* Tl2Au4S3 (space group Pmmn): DFT-r2SCAN highest infrared-active longitudinal optical mode frequency 364 cm^-1
* PbTe2 (space group Pa-3): r2SCAN and r2SCAN+rVV10 highest infrared-active longitudinal optical mode frequency 106 cm^-1
* La8O8Te3Se (space group P4/mmm): DFT-r2SCAN highest infrared-active longitudinal optical mode frequency 529 cm^-1
* SnMoO4 (space group I41md): r2SCAN+U and HSE06 highest infrared-active longitudinal optical mode frequency 731 cm^-1
* SrCd2As2 (space group P-3m1): r2SCAN and r2SCAN+rVV10 highest infrared-active longitudinal optical mode frequency 204 cm^-1
* ZnS (zinc sulphide) (space group P3m1): DFT-r2SCAN highest infrared-active longitudinal optical mode frequency 343 cm^-1; vs measured: ZnS (cubic, F-43m): zone-centre LO phonon 348 cm⁻¹
* β-copper mercury iodide: r2SCAN and r2SCAN+rVV10 highest infrared-active longitudinal optical mode frequency 142 cm^-1
* Ca4N2S (space group Cmcm): DFT-r2SCAN highest infrared-active longitudinal optical mode frequency 538 cm^-1
* Zr2Pt2InSb (space group I-42d): DFT-r2SCAN highest infrared-active longitudinal optical mode frequency 223 cm^-1
* Mg3HgO4 (space group Cmmm): DFT-r2SCAN highest infrared-active longitudinal optical mode frequency 639 cm^-1
* Zr3Pd4Sb4 (space group I-42m): DFT-r2SCAN highest infrared-active longitudinal optical mode frequency 219 cm^-1
* Cs3AsO4 (cesium orthoarsenate) (space group Pnma): DFT-r2SCAN highest infrared-active longitudinal optical mode frequency 816 cm^-1
* MoO3 (molybdenum(VI) oxide) (space group Pc): r2SCAN and r2SCAN+rVV10 highest infrared-active longitudinal optical mode frequency 1019 cm^-1
* Au3VSe4 (space group P-43m): r2SCAN and r2SCAN+rVV10 highest infrared-active longitudinal optical mode frequency 283 cm^-1
* Cd2SnSiP4 (space group I-4): DFT-r2SCAN highest infrared-active longitudinal optical mode frequency 472 cm^-1
* NaSr3BiO6 (space group R-3c): DFT-r2SCAN highest infrared-active longitudinal optical mode frequency 594 cm^-1